Computed values

- P21/c HfO$_2$ with 6.25% of the cations replaced by Ca, charge-balanced by O vacancies at 3.12% site concentration, stress-free, Hf$_{30}$Ca$_2$O$_{62}$ SQS supercell, one configuration: r2SCAN (remark: not checked against measurements) energy above the polar orthorhombic phase (Pca2_1) -43.1 meV per formula unit
- t-phase ZrO$_2$ (P42/nmc) with 12.5% Lu (cation-site basis) and 3.12% compensating O vacancies (O-site basis), stress-free, Zr$_{28}$Lu$_4$O$_{62}$ SQS supercell, one configuration: HSE06 on r2SCAN+rVV10 geometries (remark: the same calculation in r2SCAN+rVV10 missed its lab check) energy above the polar orthorhombic phase (Pca2_1) -26.3 meV per formula unit
- antipolar orthorhombic (Pbca) ZrO$_2$ doped with 6.25 cat.% In, charge-compensated by oxygen vacancies on 1.56% of the O sites, stress-free, Zr$_{30}$In$_2$O$_{63}$ SQS supercell, one configuration: HSE06 on r2SCAN+rVV10 geometries (remark: not checked against measurements) energy above the polar orthorhombic phase (Pca2_1) -4.3 meV per formula unit
- antipolar orthorhombic (Pbca) HfO2 with Ce on 25% of the cation sites, stress-free, one quasi-random Hf24Ce8O64 cell: r2SCAN+rVV10 (remark: not checked against measurements) energy above the polar orthorhombic phase (Pca2_1) -3.4 meV per formula unit
- ZrO$_2$:Y,Ga (antipolar Pbca, Y = 3.12% of cations, Ga = 3.12% of cations, compensating V_O = 1.56% of O sites), stress-free, Zr$_{30}$YGaO$_{63}$ SQS supercell, one configuration: HSE06 on r2SCAN+rVV10 geometries (remark: not checked against measurements) energy above the polar orthorhombic phase (Pca2_1) -5.1 meV per formula unit
- tetragonal (P42/nmc) HfO2 with Y on 18.8% of the cation sites and compensating vacancies on 4.69% of the O sites, stress-free, one quasi-random Hf26Y6O61 cell: r2SCAN (remark: the same calculation in r2SCAN+rVV10 missed its lab check; the polar phase is strongly distorted; the tetragonal cell is distorted, and is tetragonal only on average; nearer to cubic than to tetragonal) energy above the polar orthorhombic phase (Pca2_1) -47.5 meV per formula unit
- tetragonal (P42/nmc) Hf$_{0.5}$Zr$_{0.5}$O$_2$ doped with 6.25 at.% Ge (cation basis), stress-free, Hf$_{15}$Zr$_{15}$Ge$_2$O$_{64}$ SQS supercell, one configuration: PBEsol (remark: the same calculation in r2SCAN+rVV10 missed its lab check) energy above the polar orthorhombic phase (Pca2_1) 5.3 meV per formula unit
- HfO$_2$ (Pbcn, SG 60) with beryllium at 3.12% of cation sites, charge neutrality being kept by oxygen vacancies at 1.56% of oxygen sites, stress-free, Hf$_{31}$BeO$_{63}$ SQS supercell, one configuration: HSE06 on r2SCAN+rVV10 geometries (remark: not checked against measurements) energy above the polar orthorhombic phase (Pca2_1) 0.5 meV per formula unit
- cerium-doped ZrO$_2$, antipolar orthorhombic phase (Pbca), dopant concentration 6.25% of cation sites, stress-free, Zr$_{30}$Ce$_2$O$_{64}$ SQS supercell, one configuration: PBEsol (remark: not checked against measurements) energy above the polar orthorhombic phase (Pca2_1) -7.2 meV per formula unit
- antipolar orthorhombic (Pbca) Hf0.5Zr0.5O2 with B on 12.5% of the cation sites and compensating vacancies on 3.12% of the O sites, stress-free, one quasi-random Hf14Zr14B4O62 cell: LDA (remark: not checked against measurements) energy above the polar orthorhombic phase (Pca2_1) -3.1 meV per formula unit
- tetragonal (P42/nmc) ZrO$_2$:Al,F with Al at a cation-site fraction of 12.5% and F at an anion-site fraction of 6.25%, stress-free, Zr$_{28}$Al$_4$O$_{60}$F$_4$ SQS supercell, one configuration: r2SCAN (remark: the same calculation in r2SCAN+rVV10 missed its lab check; the polar phase is strongly distorted; a more distorted form of the stress-free polar phase is lower) energy above the polar orthorhombic phase (Pca2_1) -26.4 meV per formula unit
- (La,Ce):HfO$_2$, tetragonal P42/nmc, 12.5% La plus 6.25% Ce cation-site substitution with compensating vacancies on 3.12% of O sites, stress-free, Hf$_{26}$La$_4$Ce$_2$O$_{62}$ SQS supercell, one configuration: LDA (remark: the same calculation in r2SCAN+rVV10 missed its lab check; the polar phase is strongly distorted; the tetragonal cell is distorted, and is tetragonal only on average) energy above the polar orthorhombic phase (Pca2_1) -12.3 meV per formula unit
- monoclinic (P21/c) Hf0.5Zr0.5O2 with Si on 3.12% of the cation sites, stress-free, one quasi-random Zr16Hf15SiO64 cell: PBEsol (remark: not checked against measurements) energy above the polar orthorhombic phase (Pca2_1) -53.5 meV per formula unit
- antipolar orthorhombic (Pbca) ZrO2 with Er on 6.25% of the cation sites and compensating vacancies on 1.56% of the O sites, stress-free, one quasi-random Zr30Er2O63 cell: PBEsol (remark: not checked against measurements) energy above the polar orthorhombic phase (Pca2_1) -6.9 meV per formula unit
- t-phase ZrO$_2$ (P42/nmc) with 6.25% Cd (cation-site basis) and 3.12% compensating O vacancies (O-site basis), stress-free, Zr$_{30}$Cd$_2$O$_{62}$ SQS supercell, one configuration: LDA (remark: the same calculation in r2SCAN+rVV10 missed its lab check) energy above the polar orthorhombic phase (Pca2_1) -25.2 meV per formula unit
- non-polar orthorhombic (Pbcn) HfO2 with N on 9.38% of the anion sites and compensating vacancies on 4.69% of the O sites, supercell of Hf$_{32}$O$_{55}$N$_6$, σ$_{ij}$ = 0 for all components: PBEsol (remark: not checked against measurements) energy above the polar orthorhombic phase (Pca2_1) 155.8 meV per formula unit